Relaxed structures from a DFT study of these cases:
- W on Ga's site with added H near the interface of amorphous SiO2 on amorphous InGaZnO4
- W on Ga's site near the interface of amorphous SiO2 on amorphous InGaZnO4

They can include metastable forms and reference structures, such as a clean host or a free molecule. Learned potentials proposed many of the starting structures, and made any amorphous part.

A periodic cell (Ga19In20O150Si35WZn20, charge +3), relaxed in HSE06:
245
Lattice="11 0 0 0 11 0 0 0 26.3236" pbc="T T T"
O 6.877 4.589 0.011
O 4.751 10.341 0.029
Si 9.329 10.122 0.088
O 7.638 9.999 0.187
O 9.785 0.583 0.433
O 6.721 1.933 0.428
Zn 8.868 2.181 0.49
Zn 0.445 5.853 0.516
O 1.56 7.534 0.514
O 4.649 3.795 0.573
Ga 6.276 0.186 0.707
O 2.157 2.525 0.707
O 2.132 10.452 0.824
In 5.379 5.838 0.894
O 9.541 6.099 0.957
O 6.597 7.519 1.117
O 10.01 9.086 1.169
In 8.583 7.649 1.777
Zn 3.022 3.884 1.938
Ga 0.929 8.782 1.865
O 9.103 3.292 2.069
O 1.087 4.78 2.139
In 1.924 1.039 2.174
O 6.035 10.812 2.478
O 4.325 5.447 2.687
Zn 4.609 9.418 2.69
Ga 10.722 3.656 2.788
O 2.747 8.495 2.842
O 0.039 7.554 3.103
O 0.742 10.29 3.136
O 5.986 2.862 3.215
O 0.485 2.073 3.299
Zn 7.851 2.548 3.258
O 3.145 2.561 3.444
O 3.506 10.967 3.383
O 8.144 8.546 3.592
Zn 3.675 7.018 3.736
Ga 5.541 4.534 3.796
Zn 0.864 5.948 3.781
Zn 7.473 10.339 3.767
O 7.013 5.628 3.908
In 5.044 1.217 4.027
O 8.53 0.951 4.112
Ga 2.242 9.855 4.139
O 5.133 8.261 4.298
O 10.387 4.594 4.433
In 10.608 0.66 4.543
Zn 6.852 7.422 4.736
In 9.934 8.192 4.723
O 2.413 6.162 4.968
Ga 2.513 2.185 5.141
In 8.449 4.976 5.314
O 6.274 10.929 5.264
O 1.647 0.57 5.435
O 4.768 4.571 5.483
O 7.326 3.248 5.61
O 9.987 9.996 5.622
O 2.489 9.055 5.735
O 8.582 6.981 5.844
O 4.172 1.8 5.919
Zn 5.158 9.369 5.949
O 0.163 7.171 6.147
In 7.921 1.272 6.218
O 10.11 1.912 6.212
Zn 10.884 3.703 6.189
O 1.876 3.553 6.281
Ga 3.157 4.954 6.3
Ga 1.922 7.477 6.432
Ga 5.724 3.549 6.724
O 6.194 7.983 7.046
O 9.493 4.811 7.275
In 2.001 10.521 7.272
O 6.161 1.867 7.51
O 3.026 6.397 7.46
Ga 9.953 6.695 7.468
Zn 9.819 10.04 7.502
O 4.231 10.145 7.505
Ga 4.536 0.984 7.644
O 6.586 4.883 7.777
O 7.869 10.694 7.797
O 4.025 3.894 7.95
Ga 7.487 8.845 7.989
Zn 10.487 1.76 8.209
Zn 5.58 6.55 8.288
O 9.233 8.257 8.259
O 1.642 8.682 8.291
O 2.775 1.227 8.373
O 8.605 2.185 8.358
O 0.232 10.984 8.37
Ga 2.458 3.035 8.518
Ga 8.024 3.948 8.562
O 0.643 3.299 8.839
O 0.29 6.278 8.826
Ga 7.078 1.151 9.156
In 2.258 6.999 9.388
O 5.16 0.629 9.541
In 4.813 9.554 9.542
Ga 10.768 4.744 9.625
O 4.393 7.533 9.641
O 6.805 8.866 9.712
Zn 0.465 9.363 9.704
Zn 5.075 3.828 9.778
O 6.804 3.011 9.864
O 8.921 4.91 9.903
O 3.28 3.035 10.33
O 6.064 5.623 10.484
O 7.651 0.433 10.827
O 3.054 5.722 10.807
In 3.236 1.062 10.909
O 10.217 10.17 10.88
In 8.292 9.432 11.014
O 3.342 10.024 11.026
O 1.281 8.07 11.128
Ga 7.788 5.687 11.181
Ga 4.655 6.459 11.287
O 9.72 2.35 11.401
O 0.408 4.884 11.38
Zn 2.262 4.135 11.546
In 7.694 2.38 11.687
O 8.457 7.327 11.699
Ga 10.575 0.772 11.761
O 1.304 1.399 11.896
O 5.721 2.41 12.328
O 5.172 8.3 12.297
Zn 10.183 3.857 12.542
O 7.78 4.42 12.543
In 0.504 6.709 12.487
In 2.46 9.054 12.605
O 3.571 1.157 13.069
O 4.676 5.596 13.083
O 2.406 6.936 13.421
O 7.629 9.354 13.367
O 9.96 10.982 13.408
O 5.855 0.001 13.532
Si 5.077 1.497 13.515
O 2.439 4.208 13.492
Zn 8.786 7.637 13.567
O 10.58 8.34 13.621
O 10.157 5.603 13.652
W 5.774 9.096 13.724
In 1.82 2.022 13.933
In 6.139 4.061 13.879
Si 3.234 5.583 13.916
O 1.411 10.183 13.922
Zn 8.057 0.166 14.115
O 8.213 2.059 14.088
O 10.82 2.762 14.055
Si 10.861 9.842 14.178
O 4.132 9.271 14.631
O 5.266 2.405 14.794
O 6.306 7.72 14.783
Si 9.501 2.552 14.976
Si 9.761 5.464 15.218
O 8.585 6.666 15.354
O 9.112 4.032 15.545
O 6.425 5.164 15.518
O 3.512 5.668 15.499
O 10.291 9.939 15.706
Si 6.99 6.577 15.81
O 2.138 1.917 15.89
O 0.003 5.782 16.147
O 9.856 1.52 16.161
O 5.457 10.615 16.245
Si 4.107 9.723 16.265
O 7.927 10.866 16.414
Si 9.558 0.015 16.671
O 2.78 10.48 16.66
Si 3.583 5.112 17.032
O 4.406 3.745 17.051
O 4.409 8.438 17.135
Si 2.465 1.027 17.161
Si 6.55 0.23 17.28
O 6.729 7.146 17.267
O 6.318 1.806 17.456
O 2.062 4.937 17.555
Si 0.575 5.562 17.649
O 3.788 1.448 18.005
Si 4.959 2.562 17.98
O 4.395 6.102 18.032
Si 5.306 7.42 18.027
O 1.241 0.998 18.198
O 9.934 10.793 18.196
O 0.623 7.048 18.272
O 10.563 4.606 18.466
O 6.512 10.472 18.69
Si 10.916 0.773 19.07
O 10.058 2.127 19.253
O 5.342 3.145 19.433
O 5.781 8.066 19.421
O 2.637 8.154 19.606
Si 10.317 3.637 19.748
Si 1.189 7.435 19.728
Si 5.907 9.62 19.936
O 4.377 9.996 20.305
O 3.106 4.024 20.434
O 0.278 0.098 20.469
O 0.199 8.462 20.478
O 1.362 6.069 20.552
O 0.639 3.572 20.651
Si 4.684 3.893 20.696
O 9.086 4.17 20.666
O 5.224 5.412 20.873
Si 3.349 8.885 20.875
Si 1.767 4.611 21.092
Si 0.624 9.783 21.331
O 6.771 9.846 21.255
O 2.2 9.666 21.689
O 4.053 7.725 21.767
O 4.955 3.052 22.04
Si 5 6.454 22.091
Si 8.812 4.022 22.257
O 6.468 6.995 22.436
O 7.53 3.094 22.518
O 1.909 4.75 22.684
O 10.84 9.847 22.714
O 8.888 8.091 22.84
Si 6.782 10.428 22.791
O 6.092 0.883 22.87
Si 6.114 2.478 23.001
O 10.161 3.474 22.954
O 8.543 5.462 23.001
O 8.358 10.662 23.112
Si 7.853 6.927 23.217
O 4.349 5.611 23.337
Si 9.445 9.514 23.408
O 6.108 9.421 23.831
Si 2.904 5.091 23.894
O 5.79 2.922 24.529
Si 10.56 3.487 24.525
O 2.336 6.37 24.73
O 0.719 2.399 24.804
O 2.957 3.727 24.783
O 7.58 6.958 24.827
O 9.709 9.452 24.992
O 2.958 0.945 25.112
O 10.877 4.969 25.141
O 2.824 9.119 25.061
O 9.112 3.22 25.25
Si 2.227 2.397 25.407
In 8.695 5.296 25.614
In 6.167 8.485 25.602
Si 2.745 7.611 25.687
Si 3.149 10.505 25.876
Si 5.954 3.25 26.097
O 4.297 7.31 26.157

A periodic cell (Ga19In20O150Si35WZn20, charge +3), relaxed in HSE06:
245
Lattice="11 0 0 0 11 0 0 0 26.3236" pbc="T T T"
O 6.886 4.594 0.027
O 4.742 10.346 0.044
Si 9.335 10.13 0.092
O 7.644 10.007 0.192
O 9.79 0.59 0.445
O 6.718 1.938 0.406
Zn 8.868 2.186 0.475
Zn 0.456 5.853 0.517
O 1.569 7.533 0.517
O 4.648 3.805 0.561
Ga 6.274 0.193 0.699
O 2.155 2.527 0.7
O 2.123 10.452 0.821
In 5.386 5.843 0.904
O 9.556 6.092 0.976
O 6.622 7.512 1.114
O 10.016 9.09 1.169
In 8.603 7.647 1.793
Zn 3.025 3.886 1.933
Ga 0.933 8.787 1.865
O 9.11 3.286 2.064
O 1.092 4.781 2.142
In 1.92 1.041 2.168
O 6.031 10.826 2.472
O 4.325 5.449 2.69
Zn 4.595 9.435 2.674
Ga 10.725 3.658 2.787
O 2.735 8.506 2.841
O 0.028 7.558 3.098
O 0.739 10.3 3.136
Zn 7.852 2.546 3.25
O 5.989 2.871 3.208
O 0.499 2.082 3.312
O 3.154 2.563 3.44
O 3.497 10.973 3.388
O 8.14 8.546 3.602
Zn 3.67 7.028 3.728
Ga 5.54 4.538 3.802
Zn 0.856 5.954 3.785
Zn 7.465 10.34 3.758
O 7.007 5.636 3.917
In 5.04 1.228 4.018
O 8.529 0.948 4.106
Ga 2.234 9.862 4.149
O 5.127 8.273 4.276
O 10.382 4.592 4.432
In 10.606 0.659 4.537
In 9.932 8.189 4.728
Zn 6.841 7.428 4.751
O 2.415 6.169 4.958
Ga 2.506 2.182 5.131
In 8.446 4.972 5.313
O 6.266 10.939 5.254
O 1.646 0.568 5.448
O 4.767 4.573 5.493
O 7.32 3.247 5.603
O 10.003 9.993 5.62
O 2.472 9.052 5.739
O 4.166 1.808 5.918
O 8.584 6.975 5.853
Zn 5.148 9.38 5.922
O 0.163 7.138 6.126
In 7.915 1.273 6.212
O 10.107 1.906 6.206
Zn 10.885 3.697 6.19
O 1.878 3.552 6.267
Ga 3.142 4.955 6.274
Ga 1.91 7.478 6.449
Ga 5.725 3.548 6.729
O 6.2 7.979 6.998
O 9.488 4.796 7.274
In 1.983 10.515 7.291
O 6.164 1.868 7.507
O 3.007 6.37 7.46
Ga 9.953 6.679 7.453
Zn 9.807 10.069 7.495
O 4.212 10.154 7.476
Ga 4.536 0.992 7.631
O 6.6 4.876 7.775
O 7.865 10.683 7.774
Ga 7.505 8.829 7.946
O 4.035 3.877 7.983
Zn 10.493 1.749 8.2
O 9.255 8.253 8.242
Zn 5.591 6.538 8.261
O 1.62 8.644 8.269
O 2.782 1.23 8.409
O 8.607 2.165 8.353
O 0.227 10.97 8.392
Ga 2.457 3.046 8.537
Ga 8.035 3.931 8.563
O 0.64 3.293 8.802
O 0.284 6.272 8.818
Ga 7.082 1.145 9.165
In 2.261 6.978 9.395
O 5.171 0.613 9.518
In 4.815 9.533 9.476
Ga 10.777 4.736 9.622
O 4.402 7.512 9.589
O 6.785 8.834 9.649
Zn 0.336 9.184 9.649
Zn 5.09 3.82 9.792
O 6.821 2.993 9.874
O 8.928 4.873 9.919
O 3.261 3.042 10.381
O 6.035 5.585 10.474
O 7.651 0.413 10.836
In 3.236 1.031 10.825
O 10.117 10.029 10.817
O 3.057 5.795 10.886
O 3.35 9.996 10.937
In 8.187 9.371 11.035
O 1.23 7.987 11.139
Ga 7.759 5.619 11.185
O 0.483 4.799 11.335
Ga 4.688 6.514 11.281
O 9.737 2.27 11.391
Ga 10.489 0.625 11.659
In 7.701 2.366 11.717
Zn 2.383 4.158 11.651
O 8.315 7.291 11.689
O 1.276 1.031 11.84
O 5.698 2.362 12.304
O 5.2 8.3 12.27
Zn 10.375 3.727 12.512
In 2.365 9.147 12.486
O 7.712 4.381 12.557
In 0.782 6.516 12.606
O 3.56 1.077 13.018
O 4.71 5.653 13.109
O 7.649 9.313 13.366
O 9.953 10.871 13.378
Si 5.06 1.453 13.493
O 2.203 4.769 13.479
O 2.597 7.287 13.498
Zn 8.884 7.514 13.479
O 5.884 10.978 13.549
O 10.201 5.526 13.598
O 10.664 8.238 13.63
W 5.799 9.053 13.725
In 1.663 1.369 13.947
In 6.081 4.052 13.883
O 10.907 2.607 14.018
Si 3.304 5.862 13.964
O 1.378 10.172 14.003
Zn 8.039 0.125 14.107
O 8.265 2.003 14.069
Si 10.813 9.739 14.196
O 4.221 9.283 14.689
O 5.224 2.38 14.764
O 6.335 7.663 14.767
Si 9.57 2.474 14.939
Si 9.818 5.405 15.173
O 8.632 6.596 15.299
O 9.221 3.957 15.511
O 6.479 5.11 15.532
O 3.611 5.828 15.543
O 10.235 9.849 15.713
O 2.173 1.792 15.825
Si 7.047 6.531 15.788
O 9.93 1.442 16.125
O 0.044 5.776 16.11
Si 4.177 9.718 16.318
O 5.466 10.68 16.309
O 7.936 10.883 16.452
O 2.821 10.422 16.73
Si 9.566 10.969 16.681
O 4.41 3.781 17.011
Si 3.643 5.182 17.044
Si 2.499 0.99 17.16
O 4.524 8.435 17.17
Si 6.574 0.281 17.321
O 6.825 7.114 17.251
O 6.348 1.863 17.461
O 2.114 5.017 17.547
Si 0.602 5.58 17.622
O 3.809 1.483 17.98
Si 4.97 2.607 17.953
Si 5.425 7.41 18.044
O 4.492 6.105 18.078
O 1.274 1.001 18.194
O 9.979 10.768 18.199
O 0.594 7.062 18.26
O 10.613 4.593 18.432
O 6.548 10.535 18.738
Si 10.946 0.774 19.062
O 10.083 2.126 19.222
O 5.332 3.191 19.409
O 5.909 8.076 19.425
O 2.624 8.137 19.591
Si 10.351 3.635 19.72
Si 1.163 7.445 19.717
Si 5.945 9.631 19.948
O 4.394 9.96 20.264
O 3.127 4.109 20.438
O 0.304 0.122 20.473
O 0.191 8.492 20.463
O 0.67 3.567 20.632
O 9.117 4.17 20.633
O 1.308 6.084 20.555
Si 4.701 3.927 20.689
Si 3.354 8.869 20.849
O 5.293 5.423 20.888
Si 1.763 4.638 21.09
Si 0.638 9.798 21.327
O 6.771 9.867 21.288
O 4.058 7.713 21.743
O 2.216 9.663 21.67
O 4.959 3.055 22.017
Si 5.018 6.462 22.097
Si 8.825 4.04 22.223
O 7.536 3.12 22.487
O 6.463 7.035 22.477
O 1.897 4.768 22.684
O 10.858 9.864 22.713
O 8.897 8.118 22.837
Si 6.797 10.455 22.816
O 6.107 0.91 22.889
O 10.165 3.492 22.94
O 8.556 5.488 22.945
Si 6.125 2.507 22.987
O 8.376 10.688 23.123
Si 7.874 6.941 23.212
O 4.348 5.61 23.326
Si 9.462 9.536 23.409
Si 2.905 5.092 23.889
O 6.122 9.458 23.865
O 5.805 2.968 24.511
Si 10.559 3.498 24.512
O 2.349 6.366 24.74
O 0.714 2.406 24.797
O 2.957 3.722 24.769
O 7.619 6.957 24.826
O 9.723 9.468 24.993
O 2.951 0.943 25.108
O 10.875 4.976 25.139
O 2.828 9.118 25.062
O 9.109 3.228 25.235
Si 2.223 2.397 25.399
In 8.704 5.3 25.632
In 6.194 8.479 25.607
Si 2.756 7.611 25.693
Si 3.147 10.506 25.876
Si 5.957 3.264 26.087
O 4.309 7.317 26.164

A periodic cell (Ga19In20O150Si35WZn20, charge +2, net moment 1 μB), relaxed in HSE06:
245
Lattice="11 0 0 0 11 0 0 0 26.3236" pbc="T T T"
O 6.865 4.56 0.017
Si 9.307 10.092 0.098
O 4.723 10.312 0.073
O 7.614 9.972 0.181
O 6.698 1.906 0.409
O 9.748 0.556 0.452
Zn 8.844 2.164 0.547
O 1.555 7.488 0.526
O 4.631 3.771 0.571
Zn 0.427 5.812 0.574
Ga 6.265 0.163 0.71
O 2.138 2.485 0.723
O 2.09 10.413 0.822
In 5.388 5.813 0.914
O 9.522 6.058 0.997
O 6.614 7.491 1.143
O 9.995 9.052 1.169
In 8.598 7.619 1.845
Zn 3.023 3.861 1.94
Ga 0.938 8.751 1.878
In 1.903 0.999 2.191
O 9.111 3.222 2.153
O 1.081 4.74 2.184
O 6.061 10.795 2.485
O 4.353 5.417 2.697
Zn 4.626 9.387 2.686
O 2.76 8.463 2.837
Ga 10.731 3.613 2.86
O 0.032 7.507 3.099
O 0.758 10.261 3.138
O 6.047 2.844 3.228
O 3.516 10.942 3.345
O 0.505 2.035 3.375
O 3.175 2.542 3.423
Zn 7.9 2.47 3.388
O 8.188 8.544 3.658
Ga 5.582 4.515 3.805
Zn 0.866 5.917 3.849
Zn 3.7 6.996 3.753
Zn 7.439 10.303 3.826
O 7.055 5.608 3.939
In 5.049 1.204 3.988
Ga 2.263 9.827 4.136
O 8.572 0.851 4.225
O 5.175 8.232 4.277
O 10.397 4.537 4.505
In 10.649 0.621 4.652
Zn 6.876 7.396 4.815
In 9.986 8.157 4.764
O 2.443 6.152 4.968
Ga 2.554 2.209 5.127
O 6.215 10.92 5.28
O 1.738 0.577 5.415
In 8.46 4.947 5.365
O 4.803 4.587 5.479
O 7.329 3.199 5.678
O 2.635 9.027 5.715
O 10.501 9.853 5.723
O 4.253 1.867 5.88
O 8.618 6.963 5.865
Zn 5.113 9.32 5.949
O 0.21 7.052 6.15
In 7.896 1.23 6.324
O 10.078 1.873 6.312
O 1.897 3.546 6.279
Zn 10.891 3.652 6.304
Ga 3.189 4.972 6.297
Ga 1.937 7.512 6.499
Ga 5.708 3.552 6.759
O 6.229 7.961 7.023
In 2.027 10.498 7.226
O 9.461 4.782 7.323
O 3.054 6.388 7.463
Ga 10.017 6.644 7.518
O 4.306 10.173 7.537
O 8.162 10.552 7.528
Ga 4.545 1.002 7.563
Zn 10.033 9.862 7.59
O 6.155 1.858 7.652
O 6.584 4.907 7.789
O 4.01 3.869 7.891
Ga 7.551 8.859 7.894
O 1.677 8.635 8.21
O 2.819 1.223 8.253
Zn 10.378 1.658 8.296
O 9.236 8.149 8.319
Ga 2.406 2.998 8.417
Zn 5.74 6.643 8.439
O 0.352 10.992 8.423
O 8.509 2.186 8.566
Ga 8.01 4.008 8.606
O 0.583 3.239 8.736
O 0.371 6.176 8.816
In 2.324 6.937 9.39
Ga 6.892 1.424 9.484
O 4.364 7.667 9.644
O 6.865 9.104 9.621
In 4.78 9.642 9.588
Ga 10.812 4.66 9.651
O 5.134 0.682 9.751
Zn 4.855 4.026 9.762
Zn 0.938 9.593 9.884
O 6.661 3.274 9.971
O 8.974 4.872 9.971
O 3.141 3.005 10.233
O 3.546 5.521 10.546
O 6.353 6.212 10.451
O 2.931 10.082 10.779
O 10.313 10.265 10.759
In 3.192 1.099 10.902
In 8.443 9.438 10.865
O 7.754 0.649 11.058
O 1.41 8.001 11.079
Ga 7.977 5.877 11.204
O 0.608 4.945 11.307
Ga 4.8 6.683 11.323
O 9.833 2.542 11.397
Zn 2.465 4.239 11.548
O 9.028 7.332 11.647
Ga 10.562 0.868 11.656
In 7.817 2.813 11.765
O 1.286 1.463 11.903
O 5.775 2.509 12.341
In 0.263 6.833 12.329
O 4.782 8.467 12.303
Zn 10.78 3.767 12.629
O 7.595 4.734 12.602
In 2.595 8.98 12.665
O 7.601 9.324 12.911
O 3.641 1.109 13.006
O 4.613 5.759 13.082
Zn 7.979 0.317 13.174
O 9.955 0.03 13.271
O 2.244 6.937 13.388
Si 5.109 1.585 13.495
O 2.465 4.246 13.45
O 5.921 0.093 13.562
O 10.275 5.499 13.607
Zn 8.742 7.841 13.562
O 10.587 8.411 13.639
W 5.756 9.214 13.721
O 1.386 10.297 13.845
O 8.224 2.106 13.897
In 5.963 4.216 13.88
Si 3.138 5.659 13.896
In 1.781 1.593 13.969
Si 10.825 9.932 14.121
O 10.878 2.615 14.153
O 3.991 9.313 14.573
O 6.41 7.834 14.706
O 5.184 2.503 14.775
Si 9.438 2.522 14.911
Si 9.756 5.436 15.13
O 8.598 6.67 15.233
O 9.064 4.022 15.435
O 6.37 5.267 15.53
O 3.461 5.708 15.48
O 10.24 10.038 15.629
Si 7.014 6.659 15.754
O 2.186 1.86 15.883
O 9.617 1.54 16.166
O 10.931 5.741 16.154
Si 4.034 9.71 16.206
O 5.35 10.647 16.245
Si 9.427 0.011 16.645
O 7.834 10.731 16.571
O 2.714 10.435 16.714
O 4.346 3.746 17.035
Si 3.56 5.135 17.002
O 4.374 8.413 17.059
Si 2.456 0.997 17.187
O 6.752 7.244 17.212
Si 6.46 0.218 17.292
O 6.277 1.813 17.417
O 2.043 4.98 17.556
Si 0.525 5.526 17.64
O 3.77 1.44 18.029
Si 4.928 2.566 17.952
O 4.428 6.099 17.988
Si 5.303 7.441 17.962
O 9.957 10.768 18.133
O 1.222 1.057 18.208
O 0.516 7.002 18.297
O 10.564 4.526 18.471
O 6.329 10.544 18.746
Si 10.893 0.737 19.04
O 10.011 2.068 19.289
O 5.316 3.153 19.407
O 5.723 8.077 19.381
O 2.546 8.085 19.632
Si 1.091 7.377 19.748
Si 10.305 3.576 19.759
Si 5.798 9.615 19.949
O 0.278 0.031 20.422
O 3.087 4.041 20.441
O 4.268 9.941 20.355
O 0.104 8.404 20.505
O 1.262 6.016 20.583
O 0.628 3.501 20.67
Si 4.667 3.881 20.679
O 9.085 4.134 20.683
O 5.234 5.386 20.879
Si 3.264 8.806 20.902
Si 1.729 4.571 21.105
Si 0.556 9.734 21.326
O 6.67 9.812 21.275
O 2.114 9.564 21.737
O 3.997 7.653 21.779
O 4.938 3.023 22.016
Si 4.975 6.41 22.102
Si 8.792 3.985 22.268
O 7.513 3.048 22.522
O 6.429 6.976 22.467
O 1.883 4.708 22.699
O 10.755 9.869 22.695
Si 6.701 10.392 22.807
O 6.029 0.857 22.893
O 8.852 8.063 22.851
Si 6.083 2.454 22.995
O 10.132 3.447 22.99
O 8.508 5.428 23.002
O 8.276 10.623 23.13
Si 7.825 6.891 23.227
O 4.335 5.548 23.341
Si 9.386 9.498 23.413
Si 2.887 5.043 23.903
O 6.031 9.395 23.861
O 5.764 2.92 24.519
Si 10.538 3.458 24.559
O 2.339 6.327 24.743
O 0.693 2.363 24.827
O 2.935 3.679 24.792
O 7.567 6.925 24.84
O 9.682 9.439 24.991
O 2.937 0.903 25.124
O 2.819 9.076 25.077
O 10.864 4.94 25.174
O 9.097 3.196 25.297
Si 2.204 2.354 25.424
In 8.686 5.279 25.641
In 6.166 8.453 25.626
Si 2.742 7.566 25.704
Si 3.128 10.465 25.893
Si 5.934 3.228 26.091
O 4.297 7.275 26.175

A periodic cell (Ga19In20O150Si35WZn20, charge +2, net moment 1 μB), relaxed in HSE06:
245
Lattice="11 0 0 0 11 0 0 0 26.3236" pbc="T T T"
O 6.87 4.585 0.01
O 4.75 10.344 0.027
Si 9.315 10.123 0.08
O 7.624 9.998 0.181
O 9.761 0.59 0.404
O 6.71 1.932 0.429
Zn 8.85 2.191 0.544
Zn 0.442 5.851 0.533
O 1.56 7.533 0.518
O 4.64 3.8 0.572
Ga 6.271 0.187 0.716
O 2.162 2.528 0.715
O 2.129 10.459 0.831
In 5.384 5.839 0.906
O 9.539 6.105 0.96
O 6.614 7.512 1.115
O 10.009 9.096 1.16
In 8.598 7.654 1.804
Ga 0.935 8.786 1.878
Zn 3.018 3.896 1.954
O 9.085 3.302 2.113
In 1.929 1.046 2.19
O 1.082 4.788 2.151
O 6.044 10.812 2.484
O 4.328 5.454 2.692
Zn 4.622 9.42 2.716
Ga 10.718 3.664 2.809
O 2.752 8.502 2.845
O 0.023 7.561 3.101
O 0.747 10.291 3.146
O 5.984 2.872 3.208
O 0.466 2.066 3.284
O 3.134 2.567 3.445
Zn 7.858 2.584 3.36
O 3.518 10.975 3.382
O 8.156 8.571 3.601
Ga 5.556 4.547 3.799
Zn 0.859 5.963 3.811
Zn 3.679 7.027 3.756
Zn 7.479 10.357 3.787
O 7.027 5.641 3.903
In 5.057 1.224 4.036
Ga 2.253 9.867 4.147
O 8.546 0.953 4.151
O 5.145 8.262 4.308
O 10.4 4.603 4.449
In 10.627 0.674 4.579
In 9.944 8.22 4.742
Zn 6.867 7.434 4.761
O 2.417 6.181 4.973
Ga 2.538 2.206 5.159
In 8.461 4.999 5.334
O 6.277 10.935 5.274
O 1.673 0.587 5.43
O 4.785 4.595 5.482
O 7.348 3.257 5.58
O 2.513 9.065 5.735
O 10.045 10.007 5.672
O 8.585 7.003 5.831
O 4.202 1.825 5.914
Zn 5.168 9.371 5.969
O 0.169 7.174 6.145
O 10.131 1.937 6.232
Zn 10.905 3.73 6.225
In 7.947 1.285 6.258
O 1.897 3.577 6.278
Ga 3.172 4.986 6.302
Ga 1.914 7.517 6.484
Ga 5.737 3.584 6.739
O 6.22 8.008 7.063
O 9.51 4.838 7.277
In 2.038 10.542 7.275
O 6.192 1.905 7.509
O 3.012 6.405 7.468
Ga 9.975 6.713 7.491
O 4.249 10.178 7.504
Zn 9.877 10.024 7.571
Ga 4.573 1.012 7.652
O 6.629 4.921 7.758
O 7.913 10.722 7.815
O 4.056 3.929 7.944
Ga 7.495 8.888 8.017
Zn 10.505 1.772 8.23
O 2.808 1.268 8.338
O 9.227 8.259 8.256
O 1.658 8.685 8.267
O 0.29 0.015 8.389
O 8.621 2.216 8.38
Zn 5.647 6.59 8.363
Ga 2.487 3.067 8.514
Ga 8.031 3.975 8.585
O 0.666 3.323 8.819
O 0.313 6.29 8.828
Ga 7.092 1.196 9.198
In 2.289 7.005 9.408
O 5.206 0.655 9.536
Ga 10.791 4.757 9.632
O 4.402 7.587 9.613
In 4.8 9.597 9.57
O 6.821 8.918 9.745
Zn 5.065 3.923 9.826
Zn 0.657 9.454 9.804
O 6.797 3.076 9.873
O 8.947 4.915 9.916
O 3.295 3.051 10.317
O 6.101 5.748 10.49
O 7.709 0.506 10.849
O 3.183 5.698 10.75
O 10.261 10.22 10.841
In 3.21 1.095 10.913
O 3.168 10.075 10.876
In 8.335 9.468 11.034
O 1.365 8.07 11.144
Ga 7.829 5.721 11.197
Ga 4.683 6.585 11.339
O 9.75 2.409 11.4
O 0.474 4.924 11.36
Zn 2.321 4.183 11.55
Ga 10.594 0.813 11.738
In 7.718 2.466 11.709
O 8.634 7.302 11.67
O 1.304 1.49 11.894
O 5.721 2.403 12.313
O 4.814 8.312 12.344
In 0.432 6.774 12.46
Zn 10.373 3.826 12.558
O 7.7 4.473 12.559
In 2.638 8.999 12.657
O 3.591 1.105 13.057
O 4.636 5.578 13.103
O 7.677 9.375 13.16
O 9.996 0.008 13.371
O 2.317 6.839 13.438
Si 5.087 1.503 13.506
O 2.454 4.125 13.492
O 5.883 0.017 13.568
O 10.191 5.548 13.637
Zn 8.739 7.697 13.564
O 10.556 8.349 13.633
W 5.772 9.127 13.729
O 1.423 10.183 13.842
Zn 8.072 0.155 13.927
In 1.842 1.972 13.942
In 6.072 4.102 13.872
Si 3.187 5.536 13.924
O 8.214 2.043 14.042
O 10.836 2.719 14.098
Si 10.884 9.857 14.141
O 4.003 9.252 14.565
O 6.396 7.719 14.698
O 5.231 2.427 14.779
Si 9.477 2.532 14.964
Si 9.761 5.433 15.189
O 8.606 6.647 15.335
O 9.084 4.014 15.519
O 6.411 5.174 15.53
O 3.476 5.612 15.507
O 10.298 9.968 15.668
Si 7.006 6.585 15.777
O 2.14 1.883 15.902
O 10.995 5.721 16.145
O 9.777 1.517 16.177
Si 4.044 9.674 16.185
O 5.391 10.58 16.228
O 7.887 10.802 16.41
Si 9.51 10.993 16.643
O 2.736 10.433 16.665
Si 3.571 5.076 17.037
O 4.379 3.703 17.069
O 4.36 8.39 17.071
Si 6.506 0.181 17.244
Si 2.447 0.977 17.165
O 6.72 7.187 17.22
O 6.286 1.761 17.433
O 2.054 4.917 17.59
Si 0.556 5.516 17.648
O 3.764 1.4 18.023
Si 4.936 2.51 17.98
O 4.408 6.07 18.014
Si 5.283 7.412 17.972
O 1.217 0.971 18.2
O 9.906 10.76 18.168
O 0.573 7.005 18.273
O 10.554 4.554 18.474
O 6.468 10.451 18.674
Si 10.885 0.728 19.051
O 10.035 2.082 19.269
O 5.326 3.091 19.438
O 5.736 8.047 19.384
O 2.596 8.117 19.59
Si 1.153 7.392 19.72
Si 10.306 3.59 19.756
Si 5.864 9.596 19.91
O 4.335 9.967 20.291
O 0.245 0.041 20.448
O 3.094 3.99 20.448
O 1.342 6.029 20.547
O 0.164 8.409 20.486
O 0.626 3.531 20.667
Si 4.675 3.855 20.692
O 9.08 4.131 20.677
O 5.219 5.373 20.863
Si 3.318 8.846 20.854
Si 1.751 4.577 21.096
O 6.722 9.822 21.238
Si 0.596 9.738 21.321
O 4.034 7.688 21.741
O 2.171 9.618 21.681
O 4.948 3.026 22.044
Si 4.987 6.424 22.071
Si 8.802 3.993 22.267
O 6.454 6.97 22.417
O 7.524 3.059 22.531
O 1.893 4.739 22.688
O 10.822 9.819 22.71
O 8.872 8.065 22.833
Si 6.757 10.399 22.773
O 6.072 0.857 22.88
Si 6.102 2.453 23.009
O 10.146 3.455 22.979
O 8.524 5.438 22.997
O 8.337 10.634 23.076
Si 7.834 6.902 23.209
O 4.338 5.592 23.325
Si 9.422 9.492 23.396
O 6.099 9.389 23.821
Si 2.893 5.085 23.892
O 5.779 2.909 24.532
Si 10.551 3.481 24.549
O 2.339 6.371 24.728
O 0.714 2.396 24.821
O 2.949 3.724 24.785
O 7.562 6.939 24.818
O 9.677 9.443 24.981
O 2.954 0.945 25.116
O 10.874 4.969 25.149
O 2.821 9.119 25.07
O 9.111 3.22 25.287
Si 2.224 2.396 25.418
In 8.689 5.298 25.626
In 6.17 8.482 25.608
Si 2.745 7.609 25.693
Si 3.147 10.506 25.885
Si 5.945 3.248 26.101
O 4.298 7.308 26.161
